Calculated properties

[r2SCAN+rVV10] Y4Te3I (space group Cmmm): ΔHf = -1.32 eV atom⁻¹
[r2SCAN meta-GGA] TaGeAs (space group Pnma): ΔHf = -0.34 eV atom⁻¹